Calculated properties

Task: estimate the PBEsol+D3(BJ) result for the (010) surface of Na5InO4 (Pmmn) (11.4 Å film).
Answer: calculated band gap 1.47 eV

Q: What does optB88-vdW give for Pd₇InSb₂ (I4/mmm)?
A: The density of states within about 0.4 eV of the Fermi level is 0.341 states/eV per atom.

Task: estimate the DFT (r2SCAN) result for Au substituting for Pd (next to 8 Pd, 2 W and 2 Zn) in WPd6Zn (P4/mmm) (1 in 24).
Answer: lattice constant a 3.888 Å, lattice constant c 7.814 Å, mean distance from the doped site to its 12 nearest neighbours 2.778 Å and change in volume per atom 0.543 %

Q: What does hybrid DFT (HSE06) give for an As atom occupying an O lattice site (As(O)) (site 3 of 3) in Sn₂PO₄Cl (Ama2) (1 out of 24)?
A: The mean distance from the doped site to its nearest neighbour is 2.279 Å and the change in volume per atom is 13.98 %.